DFT results

| Crystal | Symmetry | Case | Method | Result |
|---|---|---|---|---|
| cadmium(II) selenide (CdSe) | R3m, no. 160 | neutral V_Se (site 1 of 3), supercell of 24 atoms, under selenium-rich conditions | DFT-r2SCAN | formation energy 3.1 eV |
| Ta2Si | I4/mcm | Cr substituting for Si, 1 in 8 | DFT-r2SCAN | lattice constant a 6.188 Å; lattice constant c 5.041 Å; mean distance from the doped site to its 10 nearest neighbours 2.584 Å; change in volume per atom 0.473 % |
| (100) SrO3 surface | Aea2, no. 41 | 14.7 Å thick | DFT-r2SCAN | surface energy 0.6 J/m2 |
| Th4N2Bi2SO | C222, no. 21 | - | MACE-MPA-0 (machine-learned potential) | formation energy -1.7 eV/atom |